DFT results

Formula; System; Functional; Result
aqueous [Fe(C6H5O7)(H2O)3] complex; "octahedral, sextet, ligand bound by 1 alcohol O and 2 carboxyl O, protonated at carboxyl O; ligand, in any protonation state: citrate"; ωB97M-V/SMD//B3LYP-D4 with no outer waters; "HOMO level -9.772 eV; LUMO eigenvalue (state may have diffuse character) -1.133 eV; continuum solvation energy -311.6 kJ mol⁻¹; dipole moment 25.13 D"
[NbO(HPO4)(OH)2(H2O)]⁻ anion in water; "distorted octahedral, singlet, ligand bound by 2 phosphoryl O, protonated at phosphoryl O; ligand, in any protonation state: phosphate"; ωB97M-V/SMD//B3LYP-D4 with no outer waters; "HOMO level -10.514 eV; LUMO eigenvalue (state may have diffuse character) 0.726 eV; continuum solvation energy -337.1 kJ mol⁻¹; dipole moment about the center of mass 14.43 D"